First-principles data

Formula	Symmetry	System	Method	Remark	Result
calcite LuBO₃	-	-2% (0001) biaxial strain	DFT-PBEsol	-	hole effective mass (harmonic mean over directions) 1.248 m₀; E_strain 8.256 meV per atom; mean in-plane normal stress in the tension-positive convention -5.680 GPa
Al₂GaSb₃	#156	+0.8% (101̄0) biaxial strain	DFT-PBEsol	-	E_strain 1.173 meV per atom; mean in-plane normal stress in the tension-positive convention 0.833 GPa
WS₂	-	ultrathin sheet, strained +4.8% along both in-plane axes	DFT-PBEsol	-	mean distance to the closest neighbouring atom 2.433 Å; vertical distance between the top and bottom atoms 3.034 Å; shortest W–X distance (X in the first shell) 2.433 Å; maximum first-shell bond length around tungsten 2.433 Å
ZnAl₃	#221	-	AM05	-	calculated band gap E_g 0.0 eV
CdZnS2	P3m1	+1.2% biaxial strain in the (10-10) plane	PBE0@PBE	-	calculated direct band gap 2.796 eV
ordered W₀.₅Mo₀.₅O₃	#38	-	DFT (LDA)	-	calculated band gap E_g 1.3 eV
SiO2	P6222	+1.5% biaxial strain in the (10-10) plane	DFT-PBEsol	doubtful	hole effective mass (harmonic mean over directions) 3.033 m₀
NiSbTe₄	#10	+1.6% (010) biaxial strain	PBE+D3(BJ)	-	lattice parameter a 5.342 Å; unit-cell parameter b 3.947 Å; lattice parameter c 7.525 Å; theoretical density 7.238 g/cc; mean distance to the closest neighbouring atom 2.700 Å; shortest Sb–X distance (X in the first shell) 3.019 Å